Computed values

crystal  symmetry  method  remark  result
C₉H₇FO₂S  P1̄  DFT-HSE06  -  calculated VBM–CBM gap 5.12 eV
TiGeSe₃  Pnma  r²SCAN+rVV10 shifted to the HSE06 gap  -  index of refraction for a-polarized light (589 nm) 3.88; RI at 589 nm (along b) 3.26; n_c(589 nm) 3.54
CuHfGe  I4/mmm  DFT-r2SCAN  -  ε_2 at 3 eV excluding the intraband (Drude) term 13; ε_2 at 5 eV excluding the intraband (Drude) term 9.6
MnCo₂NiTe₆  R3  DFT-r2SCAN  -  mean Ni Bader volume 12.6 Å3; mean Co Bader volume 12.6 Å3; mean Mn Bader volume 12.5 Å3; mean Te Bader volume 28.8 Å3
Ga₂Pt₃Y  P6₃/mmc  DFT-r2SCAN  -  nearest-neighbour Pt–Ga distance 2.56 Å; nearest-neighbour Y–Pt distance 2.98 Å
BiGa₂La₆  Immm  DFT-r2SCAN  -  average La Bader charge 0.82 e; average Ga Bader charge -1.56 e; average Bi Bader charge -1.79 e
Mg3PdPt2  P4/mmm  DFT-r2SCAN  -  B_0 126 GPa
Ti₂Sc₂GeSi  P4mm  DFT-r2SCAN  -  Ge 4p electron count per atom (filled states) 3.4; centroid of the occupied Ge 4p PDOS (E_F = 0) -2.58 eV; Si 3p electron count per atom (filled states) 3.4; centroid of the occupied Si 3p PDOS (E_F = 0) -2.58 eV
melilite-type Be₂Ho₂SiO₇  -  DFT-HSE06  4f levels left out  calculated VBM–CBM gap 6.90 eV
TaScBa₂Se₆  Fm3̄m  r²SCAN+rVV10  -  volume per atom 27.3 Å3/atom
Cr₃MnCu₂Se₈  R3̄m  r²SCAN with spin–orbit coupling  -  magnetocrystalline anisotropy coefficient -0.21 MJ/m³; magnetic anisotropy energy (MAE) -0.090 meV per magnetic atom; spin magnetization 0.47 T
InAgK₂F₆  R3̄  DFT-r2SCAN  -  nearest-neighbour In–F distance 2.08 Å; nearest-neighbour Ag–F distance 2.42 Å; nearest-neighbour K–F distance 2.64 Å